Q: What does phonons alone in r2SCAN, at 300 K give for intermetallic KSr2Cu2 (#187)?
A: The electron mean free path λ at room temperature (r2SCAN) is 25.2 nm.